Calculated properties

Compound  Symmetry  Case  Theory  Remark  Result
Al3PAs2  Imm2  -  GFN1-xTB (tight binding)  -  lowest optical phonon frequency at Γ (imaginary shown as negative) 67.99 1/cm
HfVO4  Pc  -1% biaxial strain in the (001) plane  DFT (PBEsol)  -  DOS near E_F (about ±0.4 eV) 0.350 states/eV per atom; spin polarisation of the electronic states near the Fermi level 97.03 %; maximum site-projected spin moment 0.751 Bohr magnetons; strain energy per atom 2.593 meV per atom; ⟨σ_∥⟩ (tension positive) -3.754 GPa
SnFeGe  Ima2  spins alternating (001) planes  DFT (r2SCAN)  doubtful: it includes the strain energy of another functional's geometry  energy difference E − E(FM start) -79.38 meV per Fe atom
β-Mg₃As₂  -  -  PBE+D3  without LO-TO splitting  ω_max(Γ) 289 1/cm